First-principles data

Calculations on those unreacted O-H bonds that were held in place (2 per cell) around the step O-H* + Hf(OiPr)4 → O-Hf(OiPr)3* + iPrOH on α-cristobalite SiO₂(101) slab bearing 4.9 single silanols (≡Si-OH) per square nanometer of surface (A_cell = 1.6 nm²) with finite-field PBEsol (remark: not checked against measurements; another conformer than in r2SCAN+rVV10; each bond is taken as a local mode) yield a summed infrared intensity of their stretches (before the step, field normal to the surface) of 12 km/mol.